Simulation summary

Within r2SCAN+rVV10, a tetragonal P4mm PbTiO3(001) ferroelectric capacitor with Pt(001) electrodes under short-circuit boundary conditions (9 cation planes thick, ending in PbO, fcc Pt strained to fit the film, abrupt single-domain model, at the interface that the polarization points toward) (remark: not checked against measurements) is found to have a number of contacts per unit area between film Pb and electrode Pt atoms of 6.6 per nm², a shortest distance from a film lead atom to an electrode platinum atom of 2.67 angstrom and a mean contact distance d(Pb_film–Pt_electrode) of 2.67 angstrom.